At the r2SCAN level, NbNiB3 (Cmcm) shows a shear modulus of 132 GPa, a Young's modulus of 341 GPa and an A^U of 0.93.
At the r²SCAN+rVV10 shifted to the HSE06 gap level, C10H5FN2 (P-1) shows an Abbe number of 7.7.
According to HSE06, an aluminum vacancy in Al$_{2}$Ag$_{2}$SeS$_{3}$ (C2, #5) has an ε(-/+) − E$_{v}$ of 1.04 eV and an E$_{c}$ − ε(-/+) of 1.87 eV.
At the r2SCAN level, Na$_{2}$BO$_{3}$H (Pnma, #62) (at a temperature of 300 K) shows a 90% quantile of the κ$_{L}$-weighted phonon frequency distribution of 230 cm-1.
According to r²SCAN with HSE06 band edges, a zinc self-interstitial in ordered Cd$_{0.75}$Zn$_{0.25}$O (Pmn2$_{1}$, #31) (under the most favorable growth conditions for the defect) (remark: further charges may be stable) has a formation energy at the VBM for charge state 0 of 0.35 eV.
According to r²SCAN+U, Na4FePtO6 (C2) has a √⟨u²⟩ per Cartesian component for Na at 0 K of 0.060 Å, a √⟨u²⟩ per Cartesian component for Fe at 0 K of 0.040 Å, a √⟨u²⟩ per Cartesian component for Pt at 0 K of 0.026 Å and a √⟨u²⟩ per Cartesian component for O at 0 K of 0.055 Å.
At the r2SCAN level, In$_{4}$Au$_{2}$Ba$_{3}$ (C2/m, #12) shows a principal component of the electric field gradient at the gold site of 38.6 ×10²¹ V/m², a quadrupole asymmetry parameter for gold of 0.13, a magnitude of C$_{Q}$(Au) of 511 MHz and a highest Au NQR frequency of 256 MHz.
At the r2SCAN level, Ba2SrB6O12 (R-3c) (at 300 K) shows a median mean free path of heat-carrying phonons of 29 nm and a median τ$_{ph}$ (heat carriers) of 8.7 ps.
According to r2SCAN, Au$_{3}$O$_{8}$C$_{2}$ (P2$_{1}$/c, #14) has a principal component of the electric field gradient at the carbon site of 2.86 ×10²¹ V/m².
According to r2SCAN, HfTaIr (Pmmn) has a principal component of the electric field gradient at the iridium site of 28.7 ×10²¹ V/m², a quadrupole asymmetry parameter for iridium of 0.35, a magnitude of C$_{Q}$(Ir) of 567 MHz and a highest Ir NQR frequency of 289 MHz.
At the r2SCAN level, Sc4Pt2AgGa (R-3m) shows a principal component of the electric field gradient at the platinum site of -0.51 ×10²¹ V/m² and a quadrupole asymmetry parameter for platinum of 0.00.
According to r²SCAN+rVV10 shifted to the HSE06 gap, PuS$_{2}$Br$_{2}$ (C2/m, #12) has a direct-transition absorption coefficient α(589 nm) of 15 per μm.
At the r²SCAN+rVV10 level, In$_{2}$NiSe$_{4}$ (P1, #1) shows a root-mean-square displacement of selenium atoms along a at 298 K of 0.119 Å, an rms displacement u$_{rms}$ of Se along [010] at T = 298 K of 0.115 Å and an rms displacement of Se along c at 298 K of 0.116 Å.
According to r²SCAN+rVV10, the Mössbauer hyperfine parameters of 197Au in Sn$_{2}$AuSb$_{2}$ (Pbam, #55) has an Au quadrupole splitting of -0.69 mm/s, a principal component of the electric field gradient at the gold site of -6.02 ×10²¹ V/m² and a quadrupole asymmetry parameter for gold of 0.71.
At the r2SCAN level, IrGe (P6$_{3}$/mmc, #194) shows a principal component of the electric field gradient at the iridium site of -28.8 ×10²¹ V/m², a quadrupole asymmetry parameter for iridium of 0.00, a magnitude of C$_{Q}$(Ir) of 568 MHz and a highest Ir NQR frequency of 284 MHz.
According to evGW0, Ruddlesden–Popper Sr3Ti2O7 (I4/mmm) (on the r2SCAN structure) has a calculated E$_{g}$^dir of 4.39 eV.
At the r²SCAN+SOC level, Ga$_{2}$RhCo (Fm$\bar{3}$m, #225) shows an orbital magnetic moment of cobalt with spins along the a axis of 0.047 Bohr magnetons.
At the r²SCAN with HSE06 band edges level, substitutional thulium on the bismuth site in alpha-dibismuth trimolybdenum dodecaoxide (site 4e, (x, y, z) = (0.26, 0.63, 0.76), μ limit with the lowest defect E$_{form}$) (remark: further charges may be stable) shows a formation energy (E$_{F}$ = E$_{g}$/2) of 0.43 eV.
According to r2SCAN, the 193Ir Mössbauer spectrum of La8CoRhIr2 (P2/m) has an Ir quadrupole splitting of -2.98 mm/s, a principal component of the electric field gradient at the iridium site of -18.2 ×10²¹ V/m² and a quadrupole asymmetry parameter for iridium of 0.60.
At the r2SCAN level, AlMn$_{8}$Ti$_{3}$ (P3m1, #156) shows a ΔE$_{hull}$ of 35 meV per atom.
According to DD-RSH-CAM, substitutional titanium on the aluminum site in aluminium nitride has an E$_{c}$ − ε(0/+) of 2.53 eV and an E$_{c}$ − ε(-/0) of 0.94 eV.
According to r2SCAN, the 193Ir Mössbauer spectrum of NiIr2Pd (R-3m) has an Ir quadrupole splitting of 0.84 mm/s, a principal component of the electric field gradient at the iridium site of 5.42 ×10²¹ V/m² and a quadrupole asymmetry parameter for iridium of 0.00.
According to r2SCAN, Rb2B12H12 (Fm-3) (at 300 K) has a median τ$_{ph}$ (heat carriers) of 6.1 ps.
At the r²SCAN+SOC level, UK$_{4}$O$_{5}$ (P$\bar{1}$, #2) (remark: The holes are so heavy that they may hop rather than move in bands, which the calculation assumes) shows an intrinsic carrier concentration n$_{i}$ at T = 900 K of 5.1e+15 cm^-3.
At the HSE06 level, Hf on W's site in 2H-WS2 (P63/mmc) (remark: this method failed its lab check on such levels) shows an ε(-/0) − E$_{v}$ of 0.23 eV.
At the r²SCAN+rVV10 level, Au$_{2}$Y$_{5}$Te$_{2}$ (Cmce, #64) shows a principal component of the electric field gradient at the gold site of 8.81 ×10²¹ V/m², a quadrupole asymmetry parameter for gold of 0.18, a magnitude of C$_{Q}$(Au) of 116 MHz, a highest Au NQR frequency of 58.6 MHz and a quadrupole asymmetry parameter for tellurium of 0.11.
According to r²SCAN+SOC, Cu$_{2}$Ni$_{4}$Fe (C2/m, #12) has an iron orbital moment m$_{orb}$ for the [0.19 0 1] spin direction of 0.056 Bohr magnetons, a copper orbital moment m$_{orb}$ for the [0.19 0 1] spin direction of 0.003 Bohr magnetons, an iron orbital moment m$_{orb}$ for the [1 0 −0.19] spin direction of 0.052 Bohr magnetons and a copper orbital moment m$_{orb}$ for the [1 0 −0.19] spin direction of 0.002 Bohr magnetons.
At the r²SCAN+SOC level, ReCeRa$_{2}$O$_{6}$ (Fm$\bar{3}$m, #225) shows a magnetocrystalline anisotropy constant of 2.56 MJ/m³ and a magnetic anisotropy energy (MAE) of 2.5 meV per magnetic atom.
According to r²SCAN+SOC, Al$_{2}$Ni$_{3}$V (P4/mmm, #123) has a magnetocrystalline anisotropy constant of -0.050 MJ/m³ and a magnetic anisotropy energy (MAE) of -0.022 meV per magnetic atom.
According to HSE06+SOC, hole transport in 15R-zinc monosulfide (R3m, #160) has an absolute Seebeck coefficient S(T = 900 K) at doping level N = 1e+20 cm⁻³ of 324 uV/K.
According to r²SCAN+rVV10, Cd$_{3}$Te$_{2}$S (P3m1, #156) has an rms displacement of Cd along c at 298 K of 0.153 Å, a u$_{rms}$ of Cd perpendicular to c at 298 K of 0.156 Å, an rms displacement of Te along c at 298 K of 0.136 Å, a u$_{rms}$ of Te perpendicular to c at 298 K of 0.140 Å, an rms displacement of S along c at 298 K of 0.131 Å and a u$_{rms}$ of S perpendicular to c at 298 K of 0.121 Å.
At the r2SCAN level, PtIrTi$_{2}$ (P4/mmm, #123) shows a magnitude of C$_{Q}$(Ir) of 87.7 MHz, a highest Ir NQR frequency of 43.8 MHz, a principal component of the electric field gradient at the platinum site of 3.68 ×10²¹ V/m² and a quadrupole asymmetry parameter for platinum of 0.00.